- stannite Cu2HgSnSe4 [I-42m], under +1.5% shear between [001] and [110]: PET-MAD-S 1.6+D3(BJ) (machine-learned potential) E(ε) − E(0) 0.458 meV/atom, shear stress σ_s 0.412 GPa
- Sc2S [P-3m1], [1-100] axis strained uniaxially by +3.6%: r²SCAN mean strain normal to the load axis -0.847 %